## free-standing (101) slab of tetragonal (P42/nmc) Hf0.5Zr0.5O2 with 6 cation layers, indexed on a 3.6 × 3.6 × 5.2 Å cell, Hf and Zr in alternate planes, bare, doped with 1 Y for Hf and 1 interstitial H per 45 Å² cell, dopants in the middle layers
LDA on r2SCAN+rVV10 geometries results
remark: not checked against measurements; the doped film is only metastable
dissolution energy of bixbyite Y2O3 and H2O in the host, releasing monoclinic HfO2: 0.057 eV per Y
magnitude of the change in the vacuum-level step ΔE_vac due to doping: 0.15 eV

## Si(100)-(2×1):F with F–Si–Si–F dimers, C atom (in C5H2F6O2; bonded to O and 2 C) of reacted hexafluoroacetylacetone (enol) (inserted into a surface Si-Si bond), areal coverage of 0.85 per square nanometer
r2SCAN+rVV10 results
remark: other products may be lower
d(C–O): 1.33 Å
min. C-C bond distance: 1.34 Å
longest C–C bond length: 1.52 Å
height h above the top non-H atom of the adsorbate-free slab: 1.8 Å

## two-step thermal ALD cycle Ni(dmap)2 → HCOOH depositing Ni on Ni(111), doses: 10 Pa for 2 s then 100 Pa for 10 s, with 5 s purges, dmap: 1-dimethylamino-2-propoxide
a mean-field microkinetic model on rev-vdW-DF2 (worse than guessing on published processes) results
remark: this model missed its lab check; may miss an oxide, with no Hubbard U; the model has no sink for the precursor's carbon, so any that stays limits growth; no growth of Ni, with solid C favoured; that may be false, as this functional puts deposition too far uphill
net GPC (Ni, 100 °C): 0.00 atoms/nm²

## hydroxylated h-La2O3(0001) (10.0 OH nm⁻²), band of the O-H stretch of weakly hydrogen-bonded OH bonded to three La (the higher in wavenumber of 2 such; 2 modes per cell) at the reacting site before the step O-H* + MoO2Cl2 → O-MoO2Cl* + HCl, in-plane cell area of 1.2 nm²
GGA-PBEsol results
remark: such values missed their lab check in r2SCAN+rVV10; one of several forms of this termination
intensity-weighted band centre (harmonic): 3480 1/cm

## unmodified tantalum (110), ordered monolayer of the carboxylic acid C12H24O3 (R-COOH → RCOO* + ½ H2, R = 11-hydroxyundecyl)
r2SCAN+rVV10 on rev-vdW-DF2 geometries results
remark: this kind of calculation missed its lab check; at one density or more, a carboxylate has bent over, and binds through its carbon too
SAM packing density with the lowest energy per adsorbate (3.72 vs 4.35 vs 5.21): 3.72 molecules/nm²

## α-cristobalite SiO2(101) with 4.9 single silanols per nm², loss peak (mostly the O-H stretch of weakly hydrogen-bonded OH bonded to Si) in the infrared difference spectrum (after less before, reacting groups only, field normal to the surface, 20 cm-1 line width) of the step O-H* + SiMe3(NMe2) → O-SiMe3* + HNMe2, 1.6 nm² cell
r2SCAN+rVV10 results
remark: such values missed their lab check in r2SCAN+rVV10; the product may have lower forms
vibrational frequency in the harmonic approximation: 3697 1/cm

## gas-phase ligand-exchange reaction WH(O)2Cl + AlH3 → WH2(O)2 + AlH2Cl
ωB97M-V//ωB97X-D3(BJ) results
remark: not checked against measurements
ΔH_TS (298 K, singlet, step 1 of 2, vs. separated reactants): -89.7 kJ mol⁻¹

## Cu(C6H4N3)(H2O)(aq) + C6H4N3⁻ = Cu(C6H4N3)2⁻ + H2O, ligand, in any protonation state: benzotriazole
ωB97M-V/C-PCM//B3LYP-D4 with no outer waters results
remark: the same calculation in ωB97M-V/SMD missed its lab check
log K for binding at 25 °C: 10.5

## reaction CH3C* → CH3* + C* on Al-terminated D023-ZrAl3(110)
RPBE//rev-vdW-DF2 results
barrier height from the adsorbed reactant to the transition state: 1.43 eV

## freestanding Hf0.5Zr0.5O2 membrane with (-111) faces and 6 cation layers, derived from the monoclinic P21/c polymorph, Hf and Zr in alternate planes, 2×1 cell, bare, doped with 2 La for Hf and 1 O vacancy per 88 Å² cell, dopants in the outermost cation layer
one-shot HSE06 on r2SCAN+rVV10 orbitals and geometries results
remark: not checked against measurements
solution energy (hexagonal La2O3 consumed, monoclinic HfO2 formed): -0.717 eV per La

## RuH2(PF3)(ads) → RuH(PF3)(ads) + H(ads) on RuAl(110) with mixed Al/Ru termination
RPBE//rev-vdW-DF2 results
remark: this method puts whole depositions too far uphill; a ligand is bound by another atom than usual
reaction energy E_rxn, non-interacting separate adsorbates: -0.34 eV

## ordered Ga0.125Al0.875N [Cm], Sr dopant on a Ga site, chemically ordered alloy
r2SCAN with HSE06 band edges results
remark: a further charge may be stable; this method missed its lab check
q_max (stable charge states): 0.00 e
lowest stable defect charge state: -1 e